First-principles data

ordered WS₀.₅Se₁.₅ (space group P3m1), (0001) in-plane biaxial strain of -0.75% / PBE+D3(BJ) / a-axis length 3.223 Å / cell length c 12.66 Å / volumetric mass density 9.282 g/cc / average nearest-neighbor distance ⟨dNN⟩ 2.490 Å / shortest S nearest-neighbour distance 2.414 Å / maximum first-shell bond length around sulfur 2.414 Å
ordered Ge₁.₅Si₁.₅N₄ (space group P6̄), uniaxial strain ∥ [0001]: +1% / GGA-PBEsol / a-axis length 7.819 Å / cell length c 3.025 Å / volumetric mass density 4.294 g/cc / average nearest-neighbor distance ⟨dNN⟩ 1.769 Å / shortest N nearest-neighbour distance 1.736 Å / maximum first-shell bond length around nitrogen 1.857 Å
ordered InP₀.₅As₀.₂₅Sb₀.₂₅ (space group P4̄m2), under 2 GPa / GGA-PBEsol / a-axis length 4.262 Å / cell length c 12.05 Å / volumetric mass density 5.446 g/cc / average nearest-neighbor distance ⟨dNN⟩ 2.581 Å / shortest Sb nearest-neighbour distance 2.740 Å / maximum first-shell bond length around antimony 2.740 Å
CsCl-type TmCd (space group Pm-3m) / GGA-PBEsol / a-axis length 3.699 Å / volumetric mass density 9.229 g/cc / average nearest-neighbor distance ⟨dNN⟩ 3.204 Å; vs expt.: a = 3.663 Å (CsCl type, 298 K)
K₃Cl₂I (space group P6̄m2) / DFT-LDA / a-axis length 4.324 Å / cell length c 11.80 Å / volumetric mass density 2.739 g/cc / average nearest-neighbor distance ⟨dNN⟩ 3.131 Å / shortest I nearest-neighbour distance 3.349 Å / maximum first-shell bond length around iodine 3.349 Å
rock-salt LaN / r2SCAN meta-GGA / a-axis length 5.299 Å / volumetric mass density 6.824 g/cc / average nearest-neighbor distance ⟨dNN⟩ 2.650 Å / shortest N nearest-neighbour distance 2.650 Å / maximum first-shell bond length around nitrogen 2.650 Å; vs expt.: a = 5.302 Å (NaCl type), density = 6.73 g/cm³
Mg3SnSi2N6 (space group P31m) / GGA-PBE / a-axis length 5.562 Å / cell length c 5.370 Å / volumetric mass density 3.830 g/cc / average nearest-neighbor distance ⟨dNN⟩ 1.854 Å / shortest Sn nearest-neighbour distance 2.006 Å / maximum first-shell bond length around tin 2.245 Å
GeHf₂O₆ (space group C222) / GGA-PBEsol / a-axis length 5.994 Å / cell length b 10.05 Å / cell length c 6.480 Å / volumetric mass density 4.472 g/cc / average nearest-neighbor distance ⟨dNN⟩ 1.826 Å
Mg₅LaY₄ (space group P4/mmm) / GGA-PBE / a-axis length 3.817 Å / cell length c 19.33 Å / volumetric mass density 3.633 g/cc / average nearest-neighbor distance ⟨dNN⟩ 3.303 Å / shortest La nearest-neighbour distance 3.435 Å / maximum first-shell bond length around lanthanum 3.995 Å
SnSiO4 (space group Cmmm), -1% uniaxial strain along [001] / GGA-PBE / a-axis length 6.357 Å / cell length b 6.517 Å / cell length c 2.949 Å / volumetric mass density 5.729 g/cc / average nearest-neighbor distance ⟨dNN⟩ 1.853 Å / shortest O nearest-neighbour distance 1.782 Å
AuSbBiBr (space group P3m1), under 2 GPa / GGA-PBE / a-axis length 3.978 Å / cell length c 24.13 Å / volumetric mass density 9.156 g/cc / average nearest-neighbor distance ⟨dNN⟩ 2.951 Å / mean Bi-site bond distance (CN = 6) 3.006 Å
ordered Zr₀.₇₅Ti₀.₂₅S₂ (space group Amm2), under 1.5 GPa / GGA-PBE / a-axis length 4.299 Å / cell length b 8.775 Å / cell length c 12.60 Å / volumetric mass density 4.040 g/cc / average nearest-neighbor distance ⟨dNN⟩ 2.507 Å / shortest Ti nearest-neighbour distance 2.431 Å
Pb₂HfSnO₆ (space group P4mm), under 10 GPa / GGA-PBE / a-axis length 4.070 Å / volumetric mass density 9.928 g/cc / average nearest-neighbor distance ⟨dNN⟩ 2.131 Å / mean Sn-site bond distance (CN = 6) 2.040 Å
HfWN₂ (space group P6̄m2) / r2SCAN meta-GGA / a-axis length 3.150 Å / cell length c 10.26 Å / volumetric mass density 14.71 g/cc / average nearest-neighbor distance ⟨dNN⟩ 2.196 Å / shortest W nearest-neighbour distance 2.166 Å / maximum first-shell bond length around tungsten 2.256 Å
Mo₇RuN₈ (space group P3̄m1), (0001) in-plane biaxial strain of -1% / GGA-PBEsol / a-axis length 2.803 Å / cell length c 22.65 Å / volumetric mass density 9.535 g/cc / average nearest-neighbor distance ⟨dNN⟩ 2.129 Å / shortest Ru nearest-neighbour distance 2.198 Å / maximum first-shell bond length around ruthenium 2.198 Å
HfZrTiO₆ (space group P3m1) / DFT-LDA / a-axis length 3.503 Å / cell length c 8.426 Å / volumetric mass density 7.668 g/cc / average nearest-neighbor distance ⟨dNN⟩ 2.088 Å